Crystal, Space group, Case, Theory, Remark, Result
orthorhombic K2LiGaAs2, Cmce, "(110) face, 4.8 Å film", HISS, -, calculated minimum direct energy gap 1.823 eV
tetragonal Pt4Pd5Zn4, I4/m, "(110) face, 20.5 Å film", HISS, doubtful: it includes the strain energy of another functional's geometry, surface energy 1.84 J m-2
tetragonal Fe2SiGe, P4/mmm, -, PBEsol, -, ΘD (elastic) 480.0 K
orthorhombic Ba2Pt5Ga4, Fmmm, "Ga-site Cd, 1 in 12", rev-vdW-DF2, doubtful: it includes the strain energy of another functional's geometry, substitutional energy 0.79 eV
orthorhombic La5RuSn2, Pbam, "(010) face, 6.2 Å film", PET-OMat-S (machine-learned potential), -, surface energy 0.73 J m-2
hexagonal MoTe2 (molybdenum(IV) telluride), P-6m2, "Te-site As (site 2 of 3), 4.17% As", rVV10, "doubtful: the moment doesn't fit the electron count, so bands are partly filled on this k-mesh", net spin magnetisation per cell 0.778 μB; highest spin magnetic moment among all atomic sites 0.115 μB
monoclinic La2YScO6, Pm, "neutral La vacancy (site 2 of 2), 30-atom cell, from the pure elements", HSE06, doubtful: it includes the strain energy of another functional's geometry, E_f 11.31 eV
AuAgIn, I4mm, -, SevenNet-l3i5 (machine-learned potential), -, V/N 19.9 Å^3/atom
rhombohedral AgInSe2 (AISe), R-3m, "In-site Zn, 14.3% Zn", HSE06, -, density of states N(E) averaged over approximately EF ± 0.4 eV 0.292 states/eV per atom
tetragonal ScCu2Si2, I4/mmm, "neutral Sc vacancy, 25-atom cell", r2SCAN, -, average outward movement of the atoms coordinating the defect site 0.000 Å; maximum host-atom displacement 0.058 Å
wurtzite gallium monoarsenide, -, "As-site Cl, 1 in 24", OFR2, doubtful: it includes the strain energy of another functional's geometry, substitutional energy 1.68 eV
Hf5In, P-62m, "(10-10) surface, 9.4 Å film", LDA, -, calculated band-gap energy 0.00 eV